STe2Zn3(100) slab (Imm2, #44), 12.4 Å film
functional: HISS
remark: doubtful: it includes the strain energy of another functional's geometry
surface energy: 0.3 J/m²

In2SSn(110) slab (I-42d, #122), 4.4 Å film
functional: DFT (r2SCAN)
surface energy: 0.3 J/m²

LaSeTeTl(11-20) slab (R3m, #160), 4.5 Å film
functional: DFT (PBEsol)
surface energy: 0.4 J/m²

GeNbSc(001) slab (P4/nmm, #129), 14.8 Å film
functional: PET-OMAD-S (machine-learned potential)
surface energy: 1.0 J/m²

Ca2SrTe3(10-10) slab (P-3m1, #164), 11.8 Å film
functional: DFT (r2SCAN)
surface energy: 0.9 J/m²

CoNi2Si5V(010) slab (Imm2, #44), 3.8 Å film
functional: DFT (PBEsol)
surface energy: 1.9 J/m²

HfSi3Ta4(101) slab (I4/mcm, #140), 11.3 Å film
functional: PET-OMat-S (machine-learned potential)
surface energy: 1.9 J/m²

O4TiV(110) slab (C222_1, #20), 9.2 Å film
functional: DFT (PBEsol)
surface energy: 0.7 J/m²

CrMnTiV(110) slab (P4mm, #99), 10.2 Å film
functional: vdW-DF2
remark: doubtful: it includes the strain energy of another functional's geometry
surface energy: 2.4 J/m²

scheelite-type praseodymium arsenate(001) slab, 5.7 Å film
functional: PBEsol+U
remark: doubtful: it includes the strain energy of another functional's geometry
surface energy: -0.1 J/m²

CsHNaP(11-20) slab (P3m1, #156), 10.2 Å film
functional: hybrid DFT (HSE06)
surface energy: 0.3 J/m²

CuPd2Zr(100) slab (Pmmn, #59), 9.1 Å film
functional: DFT (r2SCAN)
surface energy: 1.7 J/m²

MgHf5Ir6 (Immm), (001) surface, 19.6 Å film
functional: DFT (PBEsol)
surface energy: 2.2 J/m²

Pt4Si (P4/nmm), (100) surface, 5.9 Å film
functional: DFT (r2SCAN)
surface energy: 1.9 J/m²

AlCuPt(110) slab (F-43m, #216), 8.2 Å film
functional: PET-OMat-S (machine-learned potential)
surface energy: 1.1 J/m²

Ti4TaRu5 (P4/mmm), (110) surface, 8.7 Å film
functional: hybrid DFT (HSE06)
remark: doubtful: it includes the strain energy of another functional's geometry
surface energy: 2.8 J/m²

Co5FeZn2(100) slab (I4/mmm, #139), 5.9 Å film
functional: PET-OMat-S (machine-learned potential)
surface energy: 2.0 J/m²

NbSiTi(10-10) slab (P-62m, #189), 5.9 Å film
functional: hybrid DFT (HSE06)
remark: doubtful: it includes the strain energy of another functional's geometry
surface energy: 2.8 J/m²

α-calcium fluoride(311) slab, 9.8 Å film
functional: hybrid DFT (HSE06)
surface energy: 0.9 J/m²
expt.: CaF2 (Fm-3m): surface energy 0.45 J/m² (experimental)

As2GeNi5(001) slab (Immm, #71), 5.6 Å film
functional: DFT (PBEsol)
surface energy: 1.4 J/m²

Mg3PtAu2 (P4/mmm), (110) surface, 4.5 Å film
functional: PET-MAD-S 1.6 (machine-learned potential)
surface energy: 1.1 J/m²

Pt3Ag2 (P-3m1), (10-11) surface, 9.4 Å film
functional: hybrid DFT (HSE06)
remark: doubtful: it includes the strain energy of another functional's geometry
surface energy: 1.4 J/m²

AgGaOS (P21/c), (110) surface, 9.2 Å film
functional: DFT (LDA)
remark: doubtful: it includes the strain energy of another functional's geometry
surface energy: 0.4 J/m²

FePdSb4(001) slab (P2_1/c, #14), 12.8 Å film
functional: r2SCAN+rVV10
remark: doubtful: it includes the strain energy of another functional's geometry
surface energy: 0.7 J/m²

Co5MoTi6(010) slab (Cmmm, #65), 18.8 Å film
functional: HISS
remark: doubtful: it includes the strain energy of another functional's geometry
surface energy: 2.1 J/m²

Zr2N2S (P-3m1), (11-20) surface, 7.2 Å film
functional: DFT (r2SCAN)
surface energy: 1.7 J/m²

InNi2Zr2(110) slab (Cmmm, #65), 7.5 Å film
functional: DFT (r2SCAN)
surface energy: 2.0 J/m²

Li2Cu2TiS4 (I-42m), (001) surface, 22.5 Å film
functional: DFT (PBEsol)
surface energy: 0.4 J/m²

BLa2Pd6(0001) slab (R-3m, #166), 20.5 Å film
functional: r2SCAN+SOC
remark: doubtful: it includes the strain energy of another functional's geometry
surface energy: 0.9 J/m²

N2WZn(11-20) slab (P6_3/mmc, #194), 4.3 Å film
functional: PET-OMat-S (machine-learned potential)
surface energy: 2.1 J/m²

D019 Fe3Ge (P63/mmc), (10-10) surface, 13.1 Å film
functional: hybrid DFT (HSE06)
remark: doubtful: it includes the strain energy of another functional's geometry
surface energy: 1.3 J/m²

GeNi3Si2(100) slab (P2_1/m, #11), 11.4 Å film
functional: rev-vdW-DF2
remark: doubtful: it includes the strain energy of another functional's geometry
surface energy: 1.6 J/m²